Ti2SiCrC4 (space group #156) was studied in r2SCAN, where its density equals 3.890 g cm⁻³, its average nearest-neighbor distance ⟨d_NN⟩ equals 1.952 Å, its unit-cell parameter a equals 3.234 Å, its lattice parameter c equals 21.10 Å and its ⟨d⟩ from the Cr site to its 4 NNs equals 1.952 Å.
TaVNi12Ga2 (space group #139) was studied in r2SCAN, where its density equals 9.923 g cm⁻³, its average nearest-neighbor distance ⟨d_NN⟩ equals 2.491 Å, its unit-cell parameter a equals 5.050 Å, its lattice parameter c equals 14.12 Å and its ⟨d⟩ from the V site to its 12 NNs equals 2.495 Å.
InC4Se2F2 (space group #2) was studied in rev-vdW-DF2, where its density equals 4.027 g cm⁻³, its average nearest-neighbor distance ⟨d_NN⟩ equals 1.645 Å, its unit-cell parameter a equals 4.701 Å, its lattice parameter b equals 6.825 Å, its lattice parameter c equals 9.925 Å and its mean distance between the Se site and its first-shell neighbors equals 1.927 Å.
TaWN2 (space group P-3m1) was studied in r2SCAN, where its density equals 15.61 g cm⁻³, its average nearest-neighbor distance ⟨d_NN⟩ equals 2.206 Å, its unit-cell parameter a equals 2.874 Å, its lattice parameter c equals 17.52 Å and its ⟨d⟩ from the W site to its 6 NNs equals 2.196 Å.
Within r2SCAN+rVV10, Mo3Sn2S3Se7 (space group #156) is found to have a density of 5.915 g cm⁻³, an average nearest-neighbor distance ⟨d_NN⟩ of 2.556 Å, a unit-cell parameter a of 3.542 Å, a lattice parameter c of 30.34 Å and a ⟨d⟩ from the Mo site to its 6 NNs of 2.524 Å.
Within r2SCAN, CrSi (space group Pm-3m) is found to have a density of 5.532 g cm⁻³, an average nearest-neighbor distance ⟨d_NN⟩ of 2.499 Å, a unit-cell parameter a of 2.886 Å and a ⟨d⟩ from the Cr site to its 8 NNs of 2.499 Å. Experimentally, CrSi (B20, P213) has a density of 5.38 g/cm³.
Cd7Cu (space group #69) was studied in PBEsol, where its density equals 9.022 g cm⁻³, its average nearest-neighbor distance ⟨d_NN⟩ equals 2.901 Å, its unit-cell parameter a equals 5.793 Å, its lattice parameter b equals 8.360 Å, its lattice parameter c equals 12.93 Å and its ⟨d⟩ from the Cd site to its 12 NNs equals 3.042 Å.
Within r2SCAN, MgSiB4 (space group #47) is found to have a density of 2.964 g cm⁻³ and an average nearest-neighbor distance ⟨d_NN⟩ of 1.957 Å.